The reaction Hf-O-H* + ZrCl4 → Hf-O-ZrCl3* + HCl (next cycle's ligand exchange; following O-H* + HfCl4 → O-HfCl3* + HCl and then O-HfCl3* + H2O → O-HfCl2(OH)* + HCl and then O-HfCl2(OH)* + H2O → O-HfCl(OH)2* + HCl and then O-HfCl(OH)2* + H2O → O-Hf(OH)3* + HCl; the grafted Hf is bonded to one O and one OH of the surface) on α-cristobalite SiO2(101) with 4.9 single silanols per nm² (1.63 nm² cell) was studied in r²SCAN+rVV10, where its ZPE(TS) − ZPE(separated reactants) equals -0.08 eV and its zero-point correction to ΔE_rxn, from the separated reactants to the separated products equals -0.10 eV.
an isolated pair of neutral Te and Re atoms (lowest electronic state found, classical scattering by the repulsive part of the potential, Te striking Re at rest, by laboratory energy) was studied in scalar-relativistic r²SCAN (remark: not checked against measurements), where its nuclear contribution to the stopping cross section at 169 eV equals 467 eV Å², its nuclear contribution to the stopping cross section at 506 eV equals 911 eV Å², its nuclear contribution to the stopping cross section at 1685 eV equals 1740 eV Å² and its nuclear contribution to the stopping cross section at 5056 eV equals 2940 eV Å².
Within r²SCAN, an O atom (bonded to 4 In; 2.92 Å from the defect) at an O vacancy (charge +2; the missing O was bonded to 1 In and 2 Ga; nearest metals Ga at 1.8 Å, In at 2.3 Å, Ga at 2.7 Å, Ga at 2.8 Å and In at 3.2 Å) in amorphous In-Ga oxide (In:Ga = 1:1) (remark: not checked against measurements; a learned potential made the glass; includes a lasting rearrangement of the glass; without the cell's charged background, about 0.2 eV higher per unit of positive charge; with the core hole its sign may differ) is found to have an initial-state O 1s binding energy relative to the average for oxygen in the defect-free film of 0.39 eV and an initial-state O 1s core-level shift (CLS) from the same atom's binding energy in the pristine structure of 0.04 eV.
IrCl3* on Si-terminated IrSi(011) (setting with b < a < c) was studied in optB88-vdW//rev-vdW-DF2 (remark: the same calculation in rev-vdW-DF2 missed its lab check on binding energies; a bond is so stretched that an adsorbate may be little more than its pieces; some starts fell apart, so it may be short-lived), where its harmonic Gibbs free energy of adsorption at 10 Pa and 200 °C equals -3.28 eV, its harmonic Gibbs free energy of adsorption at 10 Pa and 300 °C equals -2.99 eV and its harmonic Gibbs free energy of adsorption at 10 Pa and 400 °C equals -2.71 eV.